compound, symmetry, system, theory, result
KSrFe4As4, #12, +0.5% [001] uniaxial strain, PBE, average volume per atom 19.2 Å³/atom
TiPtSi, #216, -2.4% (001) biaxial strain, SevenNet-0 (machine-learned potential), average volume per atom 17.0 Å³/atom
WAg, #221, -, PBEsol, average volume per atom 16.0 Å³/atom
Zn8S7Te, #156, -, HSE06@PBE, computed E_gap 0.99 eV
Ba2TiNbO6, #123, under 5 GPa pressure, r²SCAN, electronic DOS in a window of about ±0.2 eV centered on the Fermi energy 0.193 states/eV per atom
ZnSiS3, Cc, +1.5% uniaxial strain along [001], PBEsol, electron band mass 0.61 mₑ
cubic NbN, -, -, PBE, electronic DOS in a window of about ±0.2 eV centered on the Fermi energy 0.455 states/eV per atom; average Fermi velocity 8.640 10⁵ m/s
Ti4C3N, R-3m, -1% biaxial strain in the (0001) plane, GFN1-xTB (tight binding), E_strained − E_unstrained 2.813 meV atom⁻¹; mean biaxial stress (tension positive) -4.942 GPa
HfSnSe2Te2, #6, +1.2% (100) biaxial strain, r²SCAN+D3(BJ), average volume per atom 29.9 Å³/atom
Hf4Zr3C3N4, #107, -, PBEsol, electronic DOS in a window of about ±0.4 eV centered on the Fermi energy 0.239 states/eV per atom
Sr4Bi2PN, #38, -, PBEsol, E_form -0.86 eV per atom
NbZrCN, #160, under 2.5 GPa pressure, PBE, computed E_gap 0.00 eV